Calculated properties

r2SCAN on HSE06 geometries predicts that the complex formed by an Al vacancy defect and a H interstitial defect in sapphire (aluminum(III) oxide) (charge -1, spin 1/2, about C1 symmetry, nucleus: O with 3 Al at 1.87 to 1.94 Å, with the most spin) (remark: in a test radical the isotropic part was over 25% off the all-electron value) has an isotropic hyperfine parameter a for ¹⁷O of -85.7 MHz and an anisotropic part b of the ¹⁷O hyperfine interaction (A∥ = a_iso + 2b) of -106 MHz.

DD-PBE0 on HSE06 geometries predicts that C on O's site in monoclinic HfO2 (space group P21/c) (charge +1, spin 1/2, on the O site with 3 Hf at a mean 2.08 Å, about C1 symmetry, nucleus: O with 3 Hf at 2.05 to 2.13 Å, 2.72 Å from the atom with the most spin) has an isotropic hyperfine parameter a for ¹⁷O of -8.09 MHz, an anisotropic part b of the ¹⁷O hyperfine interaction (A∥ = a_iso + 2b) of -4.13 MHz and a Voronoi atomic spin population ρ of 0.031 electrons.

PBEsol on HSE06 geometries predicts that an O vacancy defect in alpha-quartz silicon(IV) oxide (charge +1, spin 1/2, about C1 symmetry, nucleus: O with 2 Si at 1.61 Å, 4.2 Å from the atom with the most spin, mean of 2 alike) (remark: this charge is never the stable one) has an isotropic hyperfine parameter a for ¹⁷O of -4.62 MHz, an anisotropic part b of the ¹⁷O hyperfine interaction (A∥ = a_iso + 2b) of -0.40 MHz, a ¹⁷O nuclear quadrupole coupling e²Qq/h of -5.11 MHz and a Voronoi atomic spin population ρ of 0.003 electrons.

r2SCAN on HSE06 geometries predicts that the complex formed by an O vacancy defect and a Zr vacancy defect in ordered Hf0.5Zr0.5O2 (space group Pc) (polar orthorhombic phase, Hf and Zr in alternate (001) planes, charge -3, spin 1/2, on the O site with 1 Hf and 2 Zr at a mean 2.11 Å, about C1 symmetry, nucleus: O with 1 Zr at 1.92 Å and 1 Hf at 2.00 Å, 4.85 Å from the atom with the most spin) (remark: in a test radical the isotropic part was over 25% off the all-electron value) has an isotropic hyperfine parameter a for ¹⁷O of -10.8 MHz and an anisotropic part b of the ¹⁷O hyperfine interaction (A∥ = a_iso + 2b) of -1.57 MHz.